Simulation summary

ωB97M-V//ωB97X-D3(BJ) gives the reaction Cr(CO)₅(OH₂)(g) + e⁻ → Cr(CO)₄(OH₂)⁻(g) + CO⁺(g) + e⁻ (remark: not checked against measurements) a thermochemical threshold energy at 0 K of 14.51 eV.

ωB97M-V/SMD//B3LYP-D4 predicts that the aqueous cleavage of the Si-O bond of Si(OSiH3)(OH)2-OH (a cluster model of SiO2) by acid hydrolysis with H3O⁺ (3 further explicit waters, etchant at 1 mol/L, associative path) (remark: this method missed its lab check; probably too high, as the hydronium must stay beside the bond) has a gas-phase electronic part of the Gibbs energy barrier at 25 °C of -37.1 kJ/mol, a continuum solvation part of the Gibbs energy barrier at 25 °C of 41.9 kJ/mol, a zero-point part of the Gibbs energy barrier at 25 °C of 7.9 kJ/mol, a thermal enthalpy part of the Gibbs energy barrier at 25 °C of -5.0 kJ/mol and an entropic (-TΔS) part of the Gibbs energy barrier at 25 °C of 63.7 kJ/mol.